Calculations on AgK5O2Se in #123 (-1% axial strain in the [001] direction) with PET-OMat-S+D3(BJ) (machine-learned potential) yield an energy relative to the unstrained structure of 0.524 meV per atom and a uniaxial stress (tension positive) of -0.592 GPa.
Calculations on Co2BaSi in #194 (-3.6% biaxial strain parallel to (0001), zero out-of-plane strain) with PET-OMat-S (machine-learned potential) yield an energy relative to the unstrained structure of 36.84 meV per atom and a mean in-plane normal stress in the tension-positive convention of -8.678 GPa.
With DFT (PBEsol), we obtain for In3Al2P2Sb3 in R3m (-1.2% uniaxial strain along [1-100]) an energy relative to the unstrained structure of 0.738 meV per atom and a uniaxial stress (tension positive) of -0.778 GPa.
With CHGNet 0.3.0 (machine-learned potential), we obtain for N-Nb2O5 (biaxially strained by +2% in the (001) plane) an energy relative to the unstrained structure of 11.18 meV per atom and a mean in-plane normal stress in the tension-positive convention of 5.882 GPa.
With HSE06 hybrid DFT, we obtain for MnFe5GeGa in #38 ([010] axis strained by +1.5%, remaining dimensions unchanged) (remark: doubtful) an energy relative to the unstrained structure of 2.320 meV per atom and a uniaxial stress (tension positive) of 3.421 GPa.
With PET-MAD-S 1.6 (machine-learned potential), we obtain for ordered Hg0.5Zn0.5S0.75Te0.25 in #160 (biaxially strained by -0.5% in the (11-20) plane) an energy relative to the unstrained structure of 0.283 meV per atom and a mean in-plane normal stress in the tension-positive convention of -0.425 GPa.
With SevenNet-l3i5+D3(BJ) (machine-learned potential), we obtain for GaB4As3PSb in P1 (+2% biaxial strain in the (100) plane, other dimensions held) an energy relative to the unstrained structure of 10.56 meV per atom and a mean in-plane normal stress in the tension-positive convention of 5.290 GPa.
With r2SCAN meta-GGA, we obtain for Ga4Au3NiCa2 in #115 (biaxially strained by +1.2% in the (100) plane) (remark: doubtful) an energy relative to the unstrained structure of 2.040 meV per atom.
With PET-MAD-S 1.6 (machine-learned potential), we obtain for W5Ti4 in #139 (+1.2% axial strain in the [100] direction) an energy relative to the unstrained structure of 0.535 meV per atom and a uniaxial stress (tension positive) of 0.948 GPa.
With MEAM (force field), we obtain for Fe2CoMn in #123 (+1.5% axial strain in the [001] direction) an energy relative to the unstrained structure of 0.898 meV per atom and a uniaxial stress (tension positive) of 1.583 GPa.
With PET-OMAD-S+D3(BJ) (machine-learned potential), we obtain for GaIn5Sb5As in #156 (+1.5% biaxial strain parallel to (0001), zero out-of-plane strain) an energy relative to the unstrained structure of 4.910 meV per atom and a mean in-plane normal stress in the tension-positive convention of 1.638 GPa.
Calculations on Sn3Mg3Se2Te4 in #12 (+2% axial strain in the [001] direction) with MACE-MPA-0 (machine-learned potential) yield an energy relative to the unstrained structure of 1.503 meV per atom and a uniaxial stress (tension positive) of 0.838 GPa.